First-principles data

Compound  Symmetry  Functional  Remark  E_mix (ref. CaO2 and CaS2, both Immm) [meV/atom]
Ca3 O5 S1  Imm2, no. 44  GGA-PBEsol  doubtful: the cell and its end members may not have kept one structure  -27.66